Task: estimate the r2SCAN meta-GGA result for TaH2 (Fm-3m).
Answer: nearest neighbours (Ta–H) 1.95 Å